{"compound": "sodium tungsten silicide (Na4W11Si18)", "space_group": "P4/nmm", "method": "r²SCAN+rVV10", "ρ [g/cc]": 8.41, "decomposition energy ΔEd (compound minus competing phases) [meV per atom]": 37, "E_coh [eV/atom]": 5.80, "electronic DOS g(EF) [per eV per atom]": 0.23}
{"compound": "scandium molybdenum boride (ScMo3B8)", "space_group": "Fmmm", "method": "r²SCAN", "volume [Å3/atom]": 8.9}
{"compound": "YBi6SbS12", "space_group": "P21/m", "method": "r²SCAN+rVV10", "E_f [eV/atom]": -0.67}
{"compound": "GaMg2N4P", "space_group": "Pmn21", "method": "r²SCAN+rVV10", "G-modulus [GPa]": 89, "E [GPa]": 229}
{"compound": "calcium tin telluride (CaSnTe2)", "space_group": "I41/amd", "method": "r²SCAN+rVV10", "ρ [g/cc]": 5.33, "E_coh [eV/atom]": 3.73}
{"compound": "SrCuZnGaSe2S2", "space_group": "P31", "method": "r²SCAN", "calculated VBM–CBM gap [eV]": 1.69}
{"compound": "calcium tin bromide (Ca3SnBr8)", "space_group": "R-3m", "method": "HSE06", "calculated minimum vertical gap between the valence and conduction bands [eV]": 3.28}
{"compound": "alpha-PbO2-type GeO2", "method": "G0W0 with spin-orbit coupling", "calculated VBM–CBM gap [eV]": 4.51, "lab value": "GeO2 (rutile, P42/mnm): band gap 4.68 eV"}
{"compound": "barium copper oxide (BaCu2O4)", "space_group": "Fmmm", "method": "r²SCAN+U", "volume [Å3/atom]": 15.7}
{"compound": "La5Pt2Bi3Sb2", "space_group": "P-3m1", "system": "(01-14) surface", "method": "RPBE", "RPBE-calculated hydrogen adsorption energy ΔE_H* [eV]": -0.60}
{"compound": "calcium silver tantalum oxide (CaAg3Ta11O30)", "space_group": "R3", "method": "r²SCAN", "ρ [g/cc]": 8.46, "E_coh [eV/atom]": 6.91}
{"compound": "MoO15TaTcW2", "space_group": "P-1", "method": "r²SCAN", "bulk elastic modulus [GPa]": 35}
{"compound": "gallium titanium oxide (Ga2Ti3O8)", "space_group": "R-3m", "method": "r²SCAN", "G-modulus [GPa]": 41, "E [GPa]": 112}
{"compound": "Ag12Cd6MoSe12SiSn4Te12", "space_group": "C2", "method": "r²SCAN+rVV10", "ρ [g/cc]": 5.88, "decomposition energy ΔEd (compound minus competing phases) [meV per atom]": 104, "E_coh [eV/atom]": 3.04}
{"compound": "barium zinc phosphide (BaZn2P2)", "space_group": "I4/mmm", "system": "(102) face", "method": "r²SCAN", "specific surface energy [J/m²]": 0.60}
{"compound": "Mg2SnSiP4", "space_group": "Pc", "system": "(010) surface", "method": "r²SCAN+rVV10", "remark": "perhaps lowered by a distortion", "specific surface energy [J/m²]": 1.23}